## BH<sub>3</sub>(ads) → BH<sub>2</sub>(ads) + H(ads) on acetylacetonate-covered Rh(211) (1.7 ligands/nm²), 1.78 nm² cell, acac: acetylacetonate
rev-vdW-DF2 results
remark: this method missed its lab check on clean surfaces' barriers
forward activation barrier from the adsorbed reactant: 0.08 eV

## *MoBr<sub>4</sub> → *MoBr<sub>3</sub> + *Br on CH<sub>3</sub>*-precovered Mo(110), 7.1 CH<sub>3</sub>* nm⁻², 1.12 nm² cell
r2SCAN+rVV10//rev-vdW-DF2 results
remark: the same calculation in rev-vdW-DF2 missed its lab check on clean surfaces' barriers
forward activation barrier from the adsorbed reactant: 0.42 eV
saddle-point energy with respect to the gaseous reactant: -1.34 eV

## surface reaction SiBr<sub>2</sub>I<sub>2</sub>_ads → SiBrI<sub>2</sub>_ads + Br_ads on tetragonal MoSi<sub>2</sub>(110) terminated by both Mo and Si atoms
optB88-vdW//rev-vdW-DF2 results
remark: the same calculation in rev-vdW-DF2 missed its lab check; the barrier may be too low, as DFT didn't follow the whole path
forward activation barrier from the adsorbed reactant: 0.23 eV
saddle-point energy with respect to the gaseous reactant: -2.77 eV

## surface reaction Ru(acac)3(ads) → Ru(acac)2(ads) + acac(ads) on Ru(10-15) at an initial H coverage of 8.9 nm⁻², 1.69 nm² cell, acac: acetylacetonate
rev-vdW-DF2 results
remark: this method missed its lab check on clean surfaces' barriers
forward activation barrier from the adsorbed reactant: 0.30 eV
saddle-point energy with respect to the gaseous reactant: -3.42 eV
transition-state energy relative to that on the clean surface, both referenced to the gas phase: 1.54 eV

## the reaction Ir(CH2CHCHCH2)(Cp)* → Ir(Cp)* + CH2CHCHCH2* on Ir(211) precovered with 7.7 O per nm², 1.82 nm² cell
rev-vdW-DF2 results
remark: this method missed its lab check on clean surfaces' barriers
forward activation barrier from the adsorbed reactant: 0.77 eV
saddle-point energy with respect to the gaseous reactant: -1.56 eV
transition-state energy relative to that on the clean surface, both referenced to the gas phase: 2.74 eV

## Pt(CH<sub>3</sub>)<sub>2</sub>(CO)<sub>2</sub>* → Pt(CH<sub>3</sub>)<sub>2</sub>(CO)* + CO* on Pt(111)
RPBE//rev-vdW-DF2 results
forward activation barrier from the adsorbed reactant: 0.09 eV
saddle-point energy with respect to the gaseous reactant: -1.02 eV

## Hf(NH<sub>2</sub>)F<sub>4</sub>* → HfF<sub>4</sub>* + NH<sub>2</sub>* on Hf/N-terminated HfN(100)
r2SCAN+rVV10//rev-vdW-DF2 results
remark: the same calculation in rev-vdW-DF2 missed its lab check
forward activation barrier from the adsorbed reactant: 1.43 eV

## the reaction SiClI2* → SiClI* + I* on Si-terminated C49-TiSi2(021) (axes a < c < b)
optB88-vdW//rev-vdW-DF2 results
remark: the same calculation in rev-vdW-DF2 missed its lab check; the surface itself rearranges; an adsorbate has partly split; further bonds break past the saddle
forward activation barrier from the adsorbed reactant: 0.07 eV